{"formula": "nickel zinc germanide Ni₂ZnGe", "sg": "P2₁, #4", "xc": "r2SCAN", "average volume per atom [A^3/atom]": 12.2}
{"formula": "uranium rhodium carbide U₂RhC₂", "sg": "I4/mmm, #139", "xc": "r2SCAN", "average volume per atom [A^3/atom]": 15.2}
{"formula": "Ba-Rh-Pt compound Ba₂RhPt", "sg": "P3̄m1, #164", "xc": "r2SCAN", "average volume per atom [A^3/atom]": 30.2}
{"formula": "erbium copper germanide ErCu₂Ge₂", "sg": "I4/mmm, #139", "xc": "r2SCAN", "average volume per atom [A^3/atom]": 16.4}